DFT results

## Cs₃Gd₂Cl₉ (space group R3̄c)
r²SCAN+rVV10 results
calculated direct gap Eg^dir: 4.29 eV

## K₂Mn(SO₄)₂·2H₂O (space group P1̄)
HSE06 hybrid DFT results
calculated direct gap Eg^dir: 6.08 eV

## CsGdSe₄ (space group P4/nbm)
HSE06 hybrid DFT results
calculated direct gap Eg^dir: 2.02 eV

## Mn₃Si₃O₁₀ (space group C2/c)
HSE06 hybrid DFT results
calculated direct gap Eg^dir: 3.10 eV

## RbAg₃Cd(CN)₆ (space group P312)
HSE06 hybrid DFT results
calculated direct gap Eg^dir: 3.77 eV
calculated band gap in the presence of spin-orbit coupling: 3.73 eV

## Cs₃Pa₂Se₅F₂ (space group I4/mmm)
HSE06 hybrid DFT results
calculated direct gap Eg^dir: 1.50 eV

## Cs₂Li₂PaTe₄ (space group C2/m)
HSE06 hybrid DFT results
calculated direct gap Eg^dir: 2.19 eV

## AlCrF₅ (space group Immm)
HSE06 hybrid DFT results
calculated direct gap Eg^dir: 3.48 eV

## NaAg₂ICl₆ (space group P1)
r²SCAN+rVV10 results
calculated direct gap Eg^dir: 1.20 eV
calculated band gap in the presence of spin-orbit coupling: 1.03 eV

## BaScSe₂F (space group P4/mmm)
r2SCAN meta-GGA results
calculated direct gap Eg^dir: 1.54 eV

## BaNdAgTe₂Se (space group Cmcm)
HSE06 hybrid DFT results
remark: 4f levels left out
calculated direct gap Eg^dir: 1.89 eV
calculated band gap in the presence of spin-orbit coupling: 1.24 eV
calculated smallest same-k valence-to-conduction gap with SOC: 1.70 eV

## CsTlV₂Br₈ (space group R3̄)
HSE06 hybrid DFT results
calculated direct gap Eg^dir: 3.02 eV
calculated band gap in the presence of spin-orbit coupling: 2.96 eV

## BaVO3 (space group P1)
HSE06 hybrid DFT results
calculated direct gap Eg^dir: 1.76 eV

## C12H16B2CaO6 (space group P-1)
HSE06 hybrid DFT results
calculated direct gap Eg^dir: 5.19 eV
calculated band gap in the presence of spin-orbit coupling: 5.16 eV

## KTl₂ZnF₅ (space group Immm)
HSE06 hybrid DFT results
calculated direct gap Eg^dir: 4.44 eV
calculated band gap in the presence of spin-orbit coupling: 4.29 eV
calculated smallest same-k valence-to-conduction gap with SOC: 4.29 eV

## Hf3TiSe8 (space group R-3m)
HSE06 hybrid DFT results
calculated direct gap Eg^dir: 0.69 eV
calculated band gap in the presence of spin-orbit coupling: 0.48 eV
calculated smallest same-k valence-to-conduction gap with SOC: 0.48 eV

## CsNaLiP (space group R3m)
HSE06 hybrid DFT results
calculated direct gap Eg^dir: 0.77 eV
calculated band gap in the presence of spin-orbit coupling: 0.71 eV

## Ga₂O₃ (space group Cmc2₁)
r2SCAN meta-GGA results
calculated direct gap Eg^dir: 3.18 eV
measured: Ga2O3 (β, C2/m): smallest direct gap = 4.9 eV (ARPES)

## C₁₀H₈Br₄CdN₂ (space group P2₁/c)
HSE06 hybrid DFT results
calculated direct gap Eg^dir: 4.56 eV
calculated band gap in the presence of spin-orbit coupling: 4.23 eV

## Mn₃CrP₆Te₂O₂₄ (space group P1)
r²SCAN+U results
calculated direct gap Eg^dir: 1.57 eV
calculated band gap in the presence of spin-orbit coupling: 1.29 eV

## CaAgTi(PO₄)₃ (space group R3c)
HSE06 hybrid DFT results
calculated direct gap Eg^dir: 2.14 eV

## Cs₂CrCl₆ (space group P6₃mc)
r²SCAN+U+rVV10 results
calculated direct gap Eg^dir: 0.30 eV

## 2H-MoS₂
GW (G0W0@r²SCAN) results
calculated direct gap Eg^dir: 2.05 eV
QP renormalization factor Z_VBM: 0.75
quasiparticle weight at the conduction band minimum: 0.76
calculated band gap in the presence of spin-orbit coupling: 1.40 eV
calculated smallest same-k valence-to-conduction gap with SOC: 2.01 eV

## Rb2TlPaTe4 (space group P2/m)
HSE06 hybrid DFT results
calculated direct gap Eg^dir: 1.46 eV
calculated band gap in the presence of spin-orbit coupling: 0.98 eV
calculated smallest same-k valence-to-conduction gap with SOC: 1.26 eV